DFT results

compound & system & method & remark & solution energy (taking up α-cristobalite and NH3 and giving off hexagonal La2O3 and H2O) [eV per Si] & change on doping in the vacuum-level step (face near the dopants minus far face) [eV] \\
\hline
free-standing (0001) film of 6 cation layers cut from hexagonal (P-3m1) La$_{2}$O$_{3}$ & indexed on a 3.9 × 3.9 × 6.1 Å cell, 2×2 cell, bare, doped with 1 Si for La and 1 N for O per 53 Å² cell, dopants in the second cation layer & r²SCAN on r²SCAN+rVV10 geometries & not checked against measurements & 3.193 & 0.40 \\